Computed values

Task: estimate the r2SCAN result for manganese at the Σ5 (210)[001] symmetric tilt grain boundary in bcc molybdenum (substituting on the most open Mo site, one solute atom per 0.89 nm²) (remark: this method missed its lab check).
Answer: segregation energy from a substitutional site in bulk Mo (negative if bound) -0.19 eV